| compound | symmetry | theory | r2SCAN BTE coherent share of κ<sub>lat</sub> at 300 K [%] | ratio of maximum to minimum directional lattice thermal conductivity at 300 K from the Boltzmann transport equation with the r2SCAN functional | worst-direction phonon thermal conductivity k<sub>ph</sub> at 300 K (Boltzmann transport, r2SCAN) [W m-1 K-1] | average phonon linewidth-to-frequency ratio at 300 K from the Boltzmann transport equation with r2SCAN [%] | r²SCAN+rVV10 κ<sub>l</sub>,avg at T = 300 K [W m-1 K-1] |
|---|---|---|---|---|---|---|---|
| NiAs-type MgS | P6<sub>3</sub>/mmc, no. 194 | Boltzmann equation in r2SCAN+rVV10 | 2.44 | 1.16 | 9.78 | 1.45 | 10.3 |